DFT results

a free pair of neutral selenium and iridium atoms (lowest state identified, spin-unrestricted SCF) was studied in scalar-relativistic r²SCAN, where its difference between the numbers of majority- and minority-spin electrons at 0.8 Å equals 1, its difference between the numbers of majority- and minority-spin electrons at 0.9 Å equals 1, its difference between the numbers of majority- and minority-spin electrons at 1 Å equals 3, its difference between the numbers of majority- and minority-spin electrons at 1.1 Å equals 3, its difference between the numbers of majority- and minority-spin electrons at 1.2 Å equals 1 and its difference between the numbers of majority- and minority-spin electrons at 1.3 Å equals 1.
a free pair of neutral carbon and gold atoms (lowest state identified, spin-unrestricted SCF) was studied in scalar-relativistic LDA (remark: unlike r2SCAN's), where its difference between the numbers of majority- and minority-spin electrons at 0.5 Å equals 1.
Within scalar-relativistic LDA, a free pair of neutral strontium and tin atoms (lowest state identified, spin-unrestricted SCF) (remark: unlike r2SCAN's) is found to have a difference between the numbers of majority- and minority-spin electrons at 0.7 Å of 0.00.
Within scalar-relativistic ωB97M-V, a free pair of neutral titanium and niobium atoms (lowest state identified, spin-unrestricted SCF) (remark: unlike r2SCAN's) is found to have a difference between the numbers of majority- and minority-spin electrons at 1.6 Å of 3.
Within scalar-relativistic r²SCAN, a free pair of neutral hafnium and bismuth atoms (lowest state identified, spin-unrestricted SCF) (remark: spin-contaminated, so the true ground state's may differ) is found to have a difference between the numbers of majority- and minority-spin electrons at 1.5 Å of 1, a difference between the numbers of majority- and minority-spin electrons at 1.6 Å of 1 and a difference between the numbers of majority- and minority-spin electrons at 1.8 Å of 1.
an isolated pair of neutral Si and Ag atoms (lowest electronic state found, spin-unrestricted) was studied in scalar-relativistic MP2 (remark: unlike r2SCAN's), where its difference between the numbers of majority- and minority-spin electrons at 1.4 Å equals 1 and its difference between the numbers of majority- and minority-spin electrons at 1.5 Å equals 1.
a free pair of neutral molybdenum and ruthenium atoms (lowest state identified, spin-unrestricted SCF) was studied in scalar-relativistic r²SCAN, where its difference between the numbers of majority- and minority-spin electrons at 1 Å equals 2, its difference between the numbers of majority- and minority-spin electrons at 1.2 Å equals 2, its difference between the numbers of majority- and minority-spin electrons at 1.3 Å equals 2, its difference between the numbers of majority- and minority-spin electrons at 1.4 Å equals 2 and its difference between the numbers of majority- and minority-spin electrons at 1.8 Å equals 2.
Within scalar-relativistic r²SCAN, a free pair of neutral titanium and rubidium atoms (lowest state identified, spin-unrestricted SCF) is found to have a difference between the numbers of majority- and minority-spin electrons at 0.25 Å of 1, a difference between the numbers of majority- and minority-spin electrons at 0.3 Å of 3, a difference between the numbers of majority- and minority-spin electrons at 0.4 Å of 1, a difference between the numbers of majority- and minority-spin electrons at 0.45 Å of 1, a difference between the numbers of majority- and minority-spin electrons at 0.5 Å of 1 and a difference between the numbers of majority- and minority-spin electrons at 0.6 Å of 1.
Within scalar-relativistic CCSD(T), a free pair of neutral antimony and hafnium atoms (lowest state identified, spin-unrestricted SCF) (remark: unlike r2SCAN's) is found to have a difference between the numbers of majority- and minority-spin electrons at 1.4 Å of 1.
Within scalar-relativistic Hartree-Fock, a free pair of neutral calcium and gold atoms (lowest state identified, spin-unrestricted SCF) (remark: unlike r2SCAN's) is found to have a difference between the numbers of majority- and minority-spin electrons at 0.45 Å of 3.
an isolated pair of neutral O and Mg atoms (lowest electronic state found, spin-unrestricted) was studied in scalar-relativistic r²SCAN, where its difference between the numbers of majority- and minority-spin electrons at 0.35 Å equals 0.00, its difference between the numbers of majority- and minority-spin electrons at 0.4 Å equals 0.00, its difference between the numbers of majority- and minority-spin electrons at 0.45 Å equals 0.00, its difference between the numbers of majority- and minority-spin electrons at 0.5 Å equals 0.00, its difference between the numbers of majority- and minority-spin electrons at 0.6 Å equals 0.00 and its difference between the numbers of majority- and minority-spin electrons at 0.7 Å equals 0.00.
a free pair of neutral hydrogen and arsenic atoms (lowest state identified, spin-unrestricted SCF) was studied in scalar-relativistic r²SCAN, where its difference between the numbers of majority- and minority-spin electrons at 0.25 Å equals 2, its difference between the numbers of majority- and minority-spin electrons at 0.3 Å equals 2, its difference between the numbers of majority- and minority-spin electrons at 0.35 Å equals 2, its difference between the numbers of majority- and minority-spin electrons at 0.4 Å equals 2, its difference between the numbers of majority- and minority-spin electrons at 0.45 Å equals 2 and its difference between the numbers of majority- and minority-spin electrons at 0.5 Å equals 2.
an isolated pair of neutral Cl and K atoms (lowest electronic state found, spin-unrestricted) was studied in scalar-relativistic r²SCAN, where its difference between the numbers of majority- and minority-spin electrons at 1 Å equals 2, its difference between the numbers of majority- and minority-spin electrons at 1.1 Å equals 0.00, its difference between the numbers of majority- and minority-spin electrons at 1.2 Å equals 0.00, its difference between the numbers of majority- and minority-spin electrons at 1.3 Å equals 2, its difference between the numbers of majority- and minority-spin electrons at 1.4 Å equals 2 and its difference between the numbers of majority- and minority-spin electrons at 1.5 Å equals 0.00.
Within scalar-relativistic r²SCAN, a free pair of neutral strontium and molybdenum atoms (lowest state identified, spin-unrestricted SCF) is found to have a difference between the numbers of majority- and minority-spin electrons at 0.4 Å of 2, a difference between the numbers of majority- and minority-spin electrons at 0.45 Å of 0.00, a difference between the numbers of majority- and minority-spin electrons at 0.5 Å of 0.00, a difference between the numbers of majority- and minority-spin electrons at 0.6 Å of 0.00, a difference between the numbers of majority- and minority-spin electrons at 0.7 Å of 0.00 and a difference between the numbers of majority- and minority-spin electrons at 0.8 Å of 0.00.
an isolated pair of neutral N and Ba atoms (lowest electronic state found, spin-unrestricted) was studied in scalar-relativistic r²SCAN, where its difference between the numbers of majority- and minority-spin electrons at 0.2 Å equals 3, its difference between the numbers of majority- and minority-spin electrons at 0.25 Å equals 3, its difference between the numbers of majority- and minority-spin electrons at 0.3 Å equals 1, its difference between the numbers of majority- and minority-spin electrons at 0.35 Å equals 1, its difference between the numbers of majority- and minority-spin electrons at 0.4 Å equals 1 and its difference between the numbers of majority- and minority-spin electrons at 0.45 Å equals 1.
a free pair of neutral yttrium and indium atoms (lowest state identified, spin-unrestricted SCF) was studied in scalar-relativistic CCSD(T) (remark: unlike r2SCAN's), where its difference between the numbers of majority- and minority-spin electrons at 0.4 Å equals 0.00, its difference between the numbers of majority- and minority-spin electrons at 0.45 Å equals 4, its difference between the numbers of majority- and minority-spin electrons at 0.8 Å equals 0.00, its difference between the numbers of majority- and minority-spin electrons at 0.9 Å equals 0.00, its difference between the numbers of majority- and minority-spin electrons at 1.3 Å equals 0.00 and its difference between the numbers of majority- and minority-spin electrons at 1.4 Å equals 0.00.
Within scalar-relativistic r²SCAN, a free pair of neutral magnesium and aluminum atoms (lowest state identified, spin-unrestricted SCF) is found to have a difference between the numbers of majority- and minority-spin electrons at 2.4 Å of 1 and a difference between the numbers of majority- and minority-spin electrons at 2.6 Å of 1.
an isolated pair of neutral H and Rb atoms (lowest electronic state found, spin-unrestricted) was studied in scalar-relativistic r²SCAN (remark: spin-contaminated, so the true ground state's may differ), where its difference between the numbers of majority- and minority-spin electrons at 1 Å equals 0.00.
Within scalar-relativistic PBE0, a free pair of neutral oxygen and germanium atoms (lowest state identified, spin-unrestricted SCF) (remark: unlike r2SCAN's) is found to have a difference between the numbers of majority- and minority-spin electrons at 0.5 Å of 0.00.
an isolated pair of neutral La atoms (lowest electronic state found, spin-unrestricted) was studied in scalar-relativistic ωB97M-V (remark: unlike r2SCAN's), where its difference between the numbers of majority- and minority-spin electrons at 0.4 Å equals 2, its difference between the numbers of majority- and minority-spin electrons at 2 Å equals 0.00 and its difference between the numbers of majority- and minority-spin electrons at 2.6 Å equals 0.00.
a free pair of neutral boron and bismuth atoms (lowest state identified, spin-unrestricted SCF) was studied in scalar-relativistic MP2 (remark: unlike r2SCAN's), where its difference between the numbers of majority- and minority-spin electrons at 1.8 Å equals 0.00 and its difference between the numbers of majority- and minority-spin electrons at 2 Å equals 0.00.
a free pair of neutral helium and oxygen atoms (lowest state identified, spin-unrestricted SCF) was studied in scalar-relativistic ωB97M-V (remark: unlike r2SCAN's), where its difference between the numbers of majority- and minority-spin electrons at 1.3 Å equals 0.00.
a free pair of neutral hydrogen and boron atoms (lowest state identified, spin-unrestricted SCF) was studied in scalar-relativistic CCSD(T) (remark: unlike r2SCAN's), where its difference between the numbers of majority- and minority-spin electrons at 0.2 Å equals 0.00.
a free pair of neutral manganese and niobium atoms (lowest state identified, spin-unrestricted SCF) was studied in scalar-relativistic r²SCAN, where its difference between the numbers of majority- and minority-spin electrons at 0.25 Å equals 0.00, its difference between the numbers of majority- and minority-spin electrons at 0.3 Å equals 2, its difference between the numbers of majority- and minority-spin electrons at 0.35 Å equals 2, its difference between the numbers of majority- and minority-spin electrons at 0.4 Å equals 2, its difference between the numbers of majority- and minority-spin electrons at 0.45 Å equals 2 and its difference between the numbers of majority- and minority-spin electrons at 0.5 Å equals 2.
Within scalar-relativistic PBE0, a system of two uncharged S atoms in free space (lowest state identified, spin-unrestricted SCF) (remark: unlike r2SCAN's) is found to have a difference between the numbers of majority- and minority-spin electrons at 0.4 Å of 2, a difference between the numbers of majority- and minority-spin electrons at 0.45 Å of 2, a difference between the numbers of majority- and minority-spin electrons at 0.5 Å of 2, a difference between the numbers of majority- and minority-spin electrons at 0.6 Å of 2 and a difference between the numbers of majority- and minority-spin electrons at 0.7 Å of 2.
a free pair of neutral neon and antimony atoms (lowest state identified, spin-unrestricted SCF) was studied in scalar-relativistic LDA (remark: unlike r2SCAN's), where its difference between the numbers of majority- and minority-spin electrons at 2 Å equals 1.
an isolated pair of neutral Co and Rb atoms (lowest electronic state found, spin-unrestricted) was studied in scalar-relativistic ωB97M-V (remark: unlike r2SCAN's), where its difference between the numbers of majority- and minority-spin electrons at 0.5 Å equals 0.00.
Within scalar-relativistic r²SCAN, a free pair of neutral sulfur and mercury atoms (lowest state identified, spin-unrestricted SCF) is found to have a difference between the numbers of majority- and minority-spin electrons at 1.5 Å of 0.00, a difference between the numbers of majority- and minority-spin electrons at 1.6 Å of 0.00, a difference between the numbers of majority- and minority-spin electrons at 1.8 Å of 0.00, a difference between the numbers of majority- and minority-spin electrons at 2 Å of 0.00, a difference between the numbers of majority- and minority-spin electrons at 2.2 Å of 0.00 and a difference between the numbers of majority- and minority-spin electrons at 2.4 Å of 2.
Within scalar-relativistic Hartree-Fock, a system of two uncharged Co atoms in free space (lowest state identified, spin-unrestricted SCF) (remark: unlike r2SCAN's) is found to have a difference between the numbers of majority- and minority-spin electrons at 0.3 Å of 2, a difference between the numbers of majority- and minority-spin electrons at 0.35 Å of 4, a difference between the numbers of majority- and minority-spin electrons at 1.3 Å of 6, a difference between the numbers of majority- and minority-spin electrons at 1.4 Å of 6, a difference between the numbers of majority- and minority-spin electrons at 1.5 Å of 6 and a difference between the numbers of majority- and minority-spin electrons at 1.6 Å of 6.
a free pair of neutral phosphorus and niobium atoms (lowest state identified, spin-unrestricted SCF) was studied in scalar-relativistic r²SCAN (remark: spin-contaminated, so the true ground state's may differ), where its difference between the numbers of majority- and minority-spin electrons at 1.2 Å equals 0.00.
Within scalar-relativistic r²SCAN, a free pair of neutral sodium and mercury atoms (lowest state identified, spin-unrestricted SCF) is found to have a difference between the numbers of majority- and minority-spin electrons at 1.2 Å of 1, a difference between the numbers of majority- and minority-spin electrons at 1.3 Å of 1, a difference between the numbers of majority- and minority-spin electrons at 1.4 Å of 1, a difference between the numbers of majority- and minority-spin electrons at 1.5 Å of 1, a difference between the numbers of majority- and minority-spin electrons at 1.6 Å of 1 and a difference between the numbers of majority- and minority-spin electrons at 1.8 Å of 1.
Within scalar-relativistic PBE0, an isolated pair of neutral Zr and Xe atoms (lowest electronic state found, spin-unrestricted) (remark: unlike r2SCAN's) is found to have a difference between the numbers of majority- and minority-spin electrons at 0.6 Å of 2, a difference between the numbers of majority- and minority-spin electrons at 1.5 Å of 2 and a difference between the numbers of majority- and minority-spin electrons at 1.6 Å of 2.